DFT results

| crystal | case | theory | remark | reaction energy excluding product desorption [eV] | ΔE_r (gaseous product desorbed) [eV] | byproduct desorption energy, E_des [eV] |
|---|---|---|---|---|---|---|
| a-HfO2 (6.7 OH/nm²) | reaction C4H10O3P* + H* → BuPO3H2 at a full inhibitor layer of butylphosphonic acid (bound by BuPO3H2 + OH* → PC4H10O3* + H2O; 3.3 per nm²), 1.19 nm² cell | rev-vdW-DF2//r²SCAN+rVV10 | r2SCAN+rVV10 missed its lab check on layers' densities and losses; one patch of a glass that a learned potential made; other bonds change too | 0.72 | 3.52 | 2.81 |